First-principles data

Calculations on a tetragonal perovskite SrNbO3(100) slab (space group I4/mcm, tetragonal) (5.7 Å film) with PBEsol+DMFT yield a max. long-lived d moment (PM state) of 0.476 μB, a largest instantaneous d-electron local moment of 1.509 μB and a mass enhancement m*/m of 1.513. Calculations on cubic PdAl2 (space group Fm-3m, cubic) with r2SCAN meta-GGA yield a unit-cell edge length a of 5.903 angstrom. Calculations on a neutral Ir vacancy (site 2 of 3) in rhombohedral K3Ir2O6 (space group R-3, rhombohedral) (44-atom cell, from the pure elements) with HSE06 hybrid DFT (remark: doubtful: it includes the strain energy of another functional's geometry) yield an E_form of 1.45 eV. Calculations on tetragonal LiAl5S4Se4 (space group P-42m, tetragonal) with DFT-LDA (remark: doubtful: it includes the strain energy of another functional's geometry) yield a ΔE_f of -1.03 eV/atom. With MGGAC, we obtain for monoclinic ThSe2Cl2 (space group C2/m, monoclinic) a m_e* of 0.50 m₀. With r2SCAN meta-GGA, we obtain for a tetragonal CaCu2P2(100) slab (space group P4/nmm, tetragonal) (6.0 Å film) a ⟨d_NN⟩ of 2.464 angstrom, a film thickness (nucleus to nucleus) of 4.419 angstrom and a smallest interatomic separation of 2.295 angstrom. Calculations on Zn substituting for In (site 5 of 5) in In5AlN4P2 (space group P3m1) (5% Zn) with r2SCAN meta-GGA yield a near-Fermi-level density of states (DOS, window half-width ≈ 0.4 eV) of 0.087 states/eV per atom. Calculations on rhombohedral ScInS2 (space group R-3m, rhombohedral) with PET-OMAD-S (machine-learned potential) (remark: without LO-TO splitting) yield a highest phonon wavenumber at q = 0 (without LO–TO splitting) of 316 cm^-1.